DFT results

free-standing GeO2(110) (α-PbO2-type parent phase, Pbcn, No. 60, thickness of 8 cation layers), Miller indices referred to a 4.3 × 5.3 × 4.8 Å cell, clean surface by r2SCAN+rVV10 (remark: not checked against measurements) → distance between cation planes 1 and 2, counting inward from the surface (average of top and bottom faces) 3.324 Å, distance between cation planes 2 and 3, counting inward from the surface (average of top and bottom faces) 3.338 Å, distance between cation planes 3 and 4, counting inward from the surface (average of top and bottom faces) 3.346 Å, distance between cation planes 4 and 5, counting inward from the surface (average of top and bottom faces) 3.347 Å
unsupported (100)-oriented slab of 6 cation layers from the P42/mnm body-centred tetragonal polymorph of AlN, indexed with a = 5.3 Å, b = 5.3 Å, c = 3.1 Å, (2×1) slab, each surface with 2 adsorbed H2O per 33 Å² by r2SCAN+rVV10 (remark: not checked against measurements) → distance between cation planes 1 and 2, counting inward from the surface (average of top and bottom faces) 2.670 Å, distance between cation planes 2 and 3, counting inward from the surface (average of top and bottom faces) 2.641 Å, distance between cation planes 3 and 4, counting inward from the surface (average of top and bottom faces) 2.639 Å
free-standing (112) slab of tetragonal (P42/nmc) HfO2 with 8 cation layers, nitrogen incorporated at both surfaces, 1 × (2 N replacing 3 O) per side in each 36 Å² surface cell, axes of the 3.6 × 3.6 × 5.2 Å cell by r2SCAN+rVV10 (remark: not checked against measurements; it may have no barrier to the lower form; only metastable) → distance between cation planes 1 and 2, counting inward from the surface (average of top and bottom faces) 1.403 Å, distance between cation planes 2 and 3, counting inward from the surface (average of top and bottom faces) 1.960 Å, distance between cation planes 3 and 4, counting inward from the surface (average of top and bottom faces) 1.786 Å, distance between cation planes 4 and 5, counting inward from the surface (average of top and bottom faces) 1.835 Å